Simulation summary

r2SCAN run on W substituting for Si at the (011) twin boundary in C54 TiSi2, most stable site, one solute atom per 1.13 nm², with a the shortest axis and c the longest finished: shortest W-Si distance from the solute = 2.45 Å, shortest W-Ti distance from the solute = 2.57 Å, Bader charge of the W solute = -0.27 e, Voronoi volume of the W solute = 14.3 Å^3